Calculated properties

| Formula | System | Method | Remark | Work function [eV] |
|---|---|---|---|---|
| FeCl₂ | 2D form, parallel bilayer, Cl-on-Cl stacking | r²SCAN+rVV10 | - | 5.4 |
| ordered Sn₀.₅Ge₀.₅Te | 2D form, bilayer, parallel stacking, Sn above subsurface Te | vdW-DF2 | doubtful | 4.9 |
| Co₂AsTe₂ | 2D form | rVV10 | - | 4.7 |
| ZnSnS₂ | 2D form, two monolayers stacked with a 180° twist, sulfur over hollow sites | HSE06 hybrid DFT | doubtful | 3.2 |
| GaNi₃Te₂ | 2D form | DFT-LDA | - | 4.5 |
| ZnSnO3 | sheet, two layers, turned 180°, O over a deeper O | BEEF-vdW | doubtful | 5.7 |
| Mn₂SSe₂ | 2D form, bilayer, 180° twist, Se on top of S | r2SCAN meta-GGA | - | 5.7 |
| Ni3GeTe2 | sheet, two layers, parallel, Te over Ge | HSE06+D3(BJ) | - | 4.5 |
| Ni2AsSe2 | sheet | vdW-DF | - | 5.3 |
| SnPbSe₂ | 2D form, 2L, θ = 180°, Pb aligned over a subsurface Se atom | HSE06 hybrid DFT | doubtful | 5.5 |
| NiTe | sheet, two layers, parallel, Te over a deeper Te | rVV10 | doubtful | 4.7 |
| ErHCl | 2D form, bilayer, one layer rotated by 180°, Cl directly above Cl | r²SCAN+D3(BJ) | doubtful | 4.0 |